DFT results

According to r2SCAN+rVV10, Hg<sub>2</sub>PuCl<sub>8</sub> [P-1] has an electron eff. mass (8° off the (100) normal) of 10 m_0, an electron effective mass at 7° from the b axis of 32 m_0 and an electron effective mass at 5° from the c axis of 48 m_0.
At the r2SCAN meta-GGA level, Pb<sub>2</sub>MgNpO<sub>8</sub> [Cmmm] shows a m<sub>e</sub>* along c of 1.2 m_0, an electron effective mass along the a axis of 2.3 m_0 and an electron effective mass along [010] of 2.7 m_0.
At the r2SCAN+rVV10 level, Cs<sub>2</sub>LaCeSe<sub>4</sub> [P-3m1] shows an electron eff. mass (ab plane) of 5.7 m_0 and a m<sub>e</sub>* along c of 7.4 m_0.
According to r2SCAN+rVV10, PtO<sub>2</sub>(O<sub>2</sub>) [C2/m] has an electron effective mass along [010] of 2.2 m_0, an electron effective mass at 5° from the a axis of 2.3 m_0 and an effective mass of electrons at an angle of 5° to the normal of the ab plane of 6.6 m_0.
According to r2SCAN meta-GGA, CsP₃Zn₄ [P4/mmm] has an electron eff. mass (ab plane) of 0.17 m_0 and a m<sub>e</sub>* along c of 28 m_0.
According to r2SCAN meta-GGA, Bi<sub>3</sub>TaO<sub>7</sub> [P-1] has an effective electron mass at 14° to the [101] direction of 0.96 m_0, an effective electron mass at 22° to the [01−1] direction of 1.9 m_0 and an effective electron mass at 10° to the [1−1−1] direction of 2.3 m_0.
According to r2SCAN+rVV10, Al2SeSCl2 [Cm] has an electron effective mass along [010] of 0.18 m_0, an electron effective mass at 6° from the c axis of 1.8 m_0 and an electron eff. mass (6° off the (100) normal) of 18 m_0.
According to r2SCAN+U, Br₉Cs₃Li₂U [P-3m1] has an electron eff. mass (ab plane) of 6.4 m_0 and a m<sub>e</sub>* along c of 21 m_0.